crystal & case & method & remark & zero-point-corrected log10 of the reverse reaction rate in s⁻¹ at 125 °C & zero-point-corrected log10 of the reverse reaction rate in s⁻¹ at 400 °C \\
\hline
V_O near the a-SiO$_2$/β-Ga$_2$O$_3$($\bar{2}$01) interface & 5.1 Å into the amorphous SiO2 from interface 1, total charge 0, reaction: Si-Si + a free H atom → Si• + H-Si, or a bridge of H & LC-ωPBE + transition-state theory with a kT/h prefactor & one path at one site in one model; not checked against measurements & -1.7 & 4.5 \\